First-principles data

- HfZrS2Se2 (P-3m1): PBE+D3(BJ) lowest optical-branch frequency at the BZ center (negative for an imaginary mode) 26.43 cm-1
- TaMoGe2Si2 (No. 8): PET-OMAD-S (machine-learned potential) lowest optical-branch frequency at the BZ center (negative for an imaginary mode) 146.1 cm-1
- NiMoP2 (P63/mmc), +1.2% uniaxial strain along [0001]: GGA-PBE lowest optical-branch frequency at the BZ center (negative for an imaginary mode) 115.0 cm-1
- Al2AsSb (P4/mmm), at 2 GPa: GGA-PBEsol lowest optical-branch frequency at the BZ center (negative for an imaginary mode) -53.06 cm-1
- MoReS4, sheet, +1% uniaxial strain along a shortest lattice vector: GGA-PBE lowest optical-branch frequency at the BZ center (negative for an imaginary mode) 104.3 cm-1
- NiTi2 (No. 225), on the lattice of NiCu2: GGA-PBE lowest optical-branch frequency at the BZ center (negative for an imaginary mode) 296.9 cm-1
- CdZnSeTe (No. 160), -1.2% biaxial strain in the (10-10) plane: MACE-MPA-0 (machine-learned potential) lowest optical-branch frequency at the BZ center (negative for an imaginary mode) 33.29 cm-1
- ScHf2TaO8 (No. 82), +1% biaxial strain in the (001) plane: GGA-PBEsol lowest optical-branch frequency at the BZ center (negative for an imaginary mode) 65.36 cm-1, average electronic part of the relative permittivity 5.352, static refractive index n(0) averaged over directions 2.313, refractive index difference ne − no -0.122
- WZ GaAs: GGA-PBE lowest optical-branch frequency at the BZ center (negative for an imaginary mode) 54.91 cm-1
- Pt6Ge2Si (P-6): PET-OMat-S (machine-learned potential) lowest optical-branch frequency at the BZ center (negative for an imaginary mode) -52.66 cm-1
- Ta2Mo2O11 (No. 166): MACE-MPA-0+D3(BJ) (machine-learned potential) lowest optical-branch frequency at the BZ center (negative for an imaginary mode) 40.82 cm-1
- InAlN2 (No. 156), +1% uniaxial strain along [0001]: MACE-MPA-0 (machine-learned potential) lowest optical-branch frequency at the BZ center (negative for an imaginary mode) 139.1 cm-1
- antiperovskite ZnCNi3: MACE-MPA-0 (machine-learned potential) lowest optical-branch frequency at the BZ center (negative for an imaginary mode) 106.6 cm-1
- Ga2TeSe (No. 160): PBEsol+D3(BJ) lowest optical-branch frequency at the BZ center (negative for an imaginary mode) 47.76 cm-1
- CuAu-ordered Ga2AsSb (No. 115), +2.4% biaxial strain in the (001) plane: GGA-PBEsol lowest optical-branch frequency at the BZ center (negative for an imaginary mode) 60.07 cm-1
- SnPbTe2 (No. 129): PET-OMAD-S (machine-learned potential) lowest optical-branch frequency at the BZ center (negative for an imaginary mode) 15.34 cm-1
- IrO2 (No. 136), -2% uniaxial strain along [001]: DFT-LDA lowest optical-branch frequency at the BZ center (negative for an imaginary mode) 156.1 cm-1
- rutile-type ZrO2, +3.6% biaxial strain in the (001) plane, other dimensions held: PET-MAD-S 1.6 (machine-learned potential) lowest optical-branch frequency at the BZ center (negative for an imaginary mode) 113.5 cm-1
- VTiSi (No. 216): r2SCAN meta-GGA (remark: doubtful) lowest optical-branch frequency at the BZ center (negative for an imaginary mode) 194.1 cm-1
- Ba2InTaO6 (No. 123): GGA-PBE lowest optical-branch frequency at the BZ center (negative for an imaginary mode) -151.4 cm-1, average electronic part of the relative permittivity 4.901, static refractive index n(0) averaged over directions 2.214
- PtTe2, free-standing 2D crystal: PET-OMAD-S+D3(BJ) (machine-learned potential) lowest optical-branch frequency at the BZ center (negative for an imaginary mode) 129.3 cm-1
- YSc2N3 (No. 63): MACE-MPA-0 (machine-learned potential) lowest optical-branch frequency at the BZ center (negative for an imaginary mode) 91.91 cm-1
- B4P2AsSb (No. 25), +2% uniaxial strain along [001]: GFN1-xTB (tight binding) lowest optical-branch frequency at the BZ center (negative for an imaginary mode) 113.7 cm-1
- Ag3SiP7 (No. 11): PET-OMat-S (machine-learned potential) lowest optical-branch frequency at the BZ center (negative for an imaginary mode) 54.43 cm-1
- rutile GeO2, +2.25% shear strain between [110] and [001]: GGA-PBEsol lowest optical-branch frequency at the BZ center (negative for an imaginary mode) 148.7 cm-1
- HfTiCl8 (P2): PET-MAD-S 1.6+D3(BJ) (machine-learned potential) lowest optical-branch frequency at the BZ center (negative for an imaginary mode) 43.51 cm-1
- InGaN2 (P-4m2): PET-OMAD-S (machine-learned potential) lowest optical-branch frequency at the BZ center (negative for an imaginary mode) 140.2 cm-1
- BiSbTe3, free-standing 2D crystal, +2% biaxial strain in its plane: DFT-LDA lowest optical-branch frequency at the BZ center (negative for an imaginary mode) 44.48 cm-1
- Pb2SSe (P4/mmm), +1% uniaxial strain along [001]: GGA-PBEsol lowest optical-branch frequency at the BZ center (negative for an imaginary mode) -31.96 cm-1
- TiGeO4 (Cmmm): GGA-PBE lowest optical-branch frequency at the BZ center (negative for an imaginary mode) 66.50 cm-1
- MoCu (No. 123): GGA-PBE lowest optical-branch frequency at the BZ center (negative for an imaginary mode) 153.5 cm-1
- cuprite-type Ag2O: GGA-PBEsol lowest optical-branch frequency at the BZ center (negative for an imaginary mode) 42.84 cm-1